Computed values

With HSE06, we obtain for nitrogen on the oxygen site in α-Al2O3 (net spin 1 μB at charge +2 and 0 μB at charge +1) (remark: the spin is unsure) a mass-weighted displacement ΔQ between the charge states (+2/+1) of 1.73 amu^½ Å and a largest displacement of an atom between the charge states (+2/+1) of 0.27 Å.

With r2SCAN, we obtain for an aluminum–aluminum defect pair (Al_Hf–Al_Hf) in monoclinic HfO2 in P2_1/c (net spin 1 μB at charge +1 and 0 μB at charge 0) (remark: the same atoms are lower as another defect) a mass-weighted displacement ΔQ between the charge states (+1/0) of 3.01 amu^½ Å and a largest displacement of an atom between the charge states (+1/0) of 0.11 Å.

Calculations on sulfur on the oxygen site in HfZrO4 in Pc (on the O site with 2 Hf + 2 Zr neighbours at a mean 2.19 Å, net spin 0 μB at charge +6 and 1 μB at charge +5) with DD-r²SCAN (remark: it has rearranged away from the named sites; one charge is never the lowest (negative U); an unsure charge correction; a lower structure may be missing) yield a mass-weighted displacement ΔQ between the charge states (+6/+5) of 4.00 amu^½ Å and a largest displacement of an atom between the charge states (+6/+5) of 0.42 Å.

Calculations on a phosphorus–vacancy defect pair (P_N–V_Ga) in hexagonal GaN (net spin 1 μB at charge 0 and 0 μB at charge -1) with HSE06 (remark: the same atoms are lower as another defect; it has rearranged away from the named sites; one charge would lose its carrier to a band) yield a mass-weighted displacement ΔQ between the charge states (0/-1) of 9.65 amu^½ Å and a largest displacement of an atom between the charge states (0/-1) of 1.12 Å.

With r2SCAN, we obtain for iron on the titanium site in rutile (TiO2) (net spin 4 μB at charge 0 and 5 μB at charge -1) (remark: depends on the cell's size) a mass-weighted displacement ΔQ between the charge states (0/-1) of 1.95 amu^½ Å and a largest displacement of an atom between the charge states (0/-1) of 0.13 Å.

Calculations on a silicon–vacancy defect pair (Si_Al–V_N) in w-AlN (net spin 0 μB at charge +2 and 1 μB at charge +1) with DD-r²SCAN (remark: the pair isn't bound at some charges) yield a mass-weighted displacement ΔQ between the charge states (+2/+1) of 2.09 amu^½ Å and a largest displacement of an atom between the charge states (+2/+1) of 0.24 Å.

With HISS, we obtain for silver on the germanium site in rutile GeO2 (net spin 0 μB at charge +1 and 1 μB at charge 0, in a metastable form at charge +1) a mass-weighted displacement ΔQ between the charge states (+1/0) of 1.15 amu^½ Å and a largest displacement of an atom between the charge states (+1/0) of 0.12 Å.

With HSE06, we obtain for magnesium on the copper site in Cu2O in Pn-3m (net spin 0 μB at charge +1 and 1 μB at charge 0) (remark: it has rearranged away from the named sites) a mass-weighted displacement ΔQ between the charge states (+1/0) of 2.60 amu^½ Å and a largest displacement of an atom between the charge states (+1/0) of 0.14 Å.

With HSE06, we obtain for osmium on the gallium site in cubic GaP (net spin 2 μB at charge -1 and 3 μB at charge -2) (remark: the spin is unsure) a mass-weighted displacement ΔQ between the charge states (-1/-2) of 1.89 amu^½ Å and a largest displacement of an atom between the charge states (-1/-2) of 0.10 Å.

Calculations on an H interstitial defect near the Al2SiO5–GaN(0001) interface (3.3 Å into the amorphous Al2SiO5 from interface 2, the N face, (000-1), of GaN against Al2SiO5, bonded to 1 O at charge +1, bonded to 2 Al at charge -1) with HSE06 (remark: one site in one model; one charge is only metastable; this method missed its lab check; includes rebonding) yield a mass-weighted displacement ΔQ between the charge states (+1/0) of 8.6 amu^½ Å.

Calculations on vanadium (V, which isn't a vacancy) on Zn's site in wurtzite ZnO in P63mc (net spin 0 μB at charge +3 and 1 μB at charge +2) with DD-r²SCAN yield a mass-weighted displacement ΔQ between the charge states (+3/+2) of 2.32 amu^½ Å and a largest displacement of an atom between the charge states (+3/+2) of 0.10 Å.

Calculations on carbon on the boron site in h-BN (net spin 0 μB at charge +1 and 1 μB at charge 0) with HSE06 yield a mass-weighted displacement ΔQ between the charge states (+1/0) of 0.60 amu^½ Å and a largest displacement of an atom between the charge states (+1/0) of 0.11 Å.